Within transition-state theory on ωB97M-V//r2SCAN+rVV10, the reaction OH* + CF3COOH → O2CCF3* + H2O (surface group's replacement) on hydroxylated rutile SnO2(110) with 4.7 terminal and 4.7 bridging OH groups per nm² (1.29 nm² cell) (remark: not checked against measurements; sensitive to the slab's thickness) is found to have a lg(r/s⁻¹) per free surface site, gas → TS, 1 Torr, 100 °C of -2.4, a lg(r/s⁻¹) per free surface site, gas → TS, 1 Torr, 200 °C of -2.0, a lg(r/s⁻¹) per free surface site, gas → TS, 1 Torr, 300 °C of -1.7, a lg(r/s⁻¹) per free surface site, gas → TS, 1 Torr, 400 °C of -1.5, a log10(k/s⁻¹) from the adsorbed state at 100 °C of -0.3 and a log10(k/s⁻¹) from the adsorbed state at 200 °C of 2.3. Within optB88-vdW on rev-vdW-DF2 geometries, an ordered monolayer of the carboxylic acid C13H23F3O2 (R-COOH → RCOO* + ½ H2, R = 12,12,12-trifluorododecyl) on (0001) face of bare ruthenium (3.97 molecules per nm², 1 per cell) (remark: this kind of calculation missed its lab check; such changes were mostly too negative; noisy by about 0.05 eV) is found to have a work function difference (coated minus uncoated) of -0.55 eV. Within HSE06 band edges on the r2SCAN+rVV10 line-up, a shorted capacitor of polar (Pca21) Hf0.5Zr0.5O2 (001) between LaO-ended LaNiO3(001) electrodes (8 cation planes thick, ordered alloy, cubic perovskite LaNiO3 strained to fit the film, abrupt single-domain model, polarization counted from cubic fluorite) (remark: this method missed its lab check; the electrode is strained by up to 6.2%; an electrode reconstructed) is found to have an electron barrier height for polarization directed away from the interface of 3.36 eV, an n-type SBH (polarization into the interface) of 3.03 eV, a depth of the valence-band maximum below the electrode Fermi level (P away from the interface) of 2.38 eV and a depth of the valence-band maximum below the electrode Fermi level (P toward the interface) of 2.70 eV. Within ωB97M-V//ωB97X-D3(BJ), dissociative electron attachment to gas-phase SiCl(OSiH3) yielding Cl⁻ and Si(OSiH3) (remark: not checked against measurements) is found to have a 0 K thermochemical limit for the reaction of 1.18 eV. An O atom (bonded to 1 In and 3 Zn; 3.25 Å from the defect) at an O vacancy holding two H (charge +2; as one H on metal and a hydroxyl; the missing O was bonded to 1 In and 2 Zn; nearest metals Zn at 1.9 Å, In at 2.2 Å, Zn at 2.4 Å, In at 3.1 Å and Zn at 3.6 Å) in amorphous 2:1:3 indium-gallium-zinc oxide was studied in LAK on r2SCAN geometries (remark: such values missed their lab check; a learned potential made the glass), where its ¹⁷O quadrupole coupling C_Q (eQV_zz/h) equals 3.30 MHz. Within HSE06 on r2SCAN+rVV10 geometries, La,Sc-codoped polar orthorhombic (Pca2_1) Hf0.5Zr0.5O2 with La on 6.25% and Sc on 6.25% of the cation sites and compensating vacancies on 3.12% of the O sites (stress-free, one quasi-random Hf14Zr14La2Sc2O62 cell, uniform polarization reversal with oxygen crossing the cation planes, through Pbcm) (remark: the polar phase is strongly distorted) is found to have a calculated energy band gap (at the transition state) of 5.18 eV. MoO2I adsorbed on Si-terminated t-MoSi2(112) was studied in rev-vdW-DF2 (remark: this method missed its lab check on binding energies; the surface itself rearranges), where its G_ads (harmonic), 10 Pa, 200 °C equals -3.52 eV, its G_ads (harmonic), 10 Pa, 300 °C equals -3.21 eV and its G_ads (harmonic), 10 Pa, 400 °C equals -2.91 eV. an O vacancy near the interface of SiO2 on the polar faces of 4H-SiC (0.4 Å into the amorphous SiO2 from interface 2, the C face, (000-1), of 4H-SiC against SiO2, total charge 0, reaction: Si-C + H2O → Si-OH + H-C) was studied in r²SCAN (remark: one path at one site in one model; only H's modes are counted, with one too many at the saddle; not checked against measurements), where its zero-point energy correction to the forward activation energy, with hydrogen equals 0.003 eV, its zero-point energy of the transition state minus that of the reactant state, with deuterium equals 0.002 eV, its ZPE correction to the reverse activation energy (H) equals 0.027 eV, its zero-point correction to the reverse barrier with deuterium equals 0.019 eV, its reaction-energy shift from zero-point motion for ¹H equals -0.024 eV and its ZPE correction to ΔE_rxn with D in place of H equals -0.017 eV.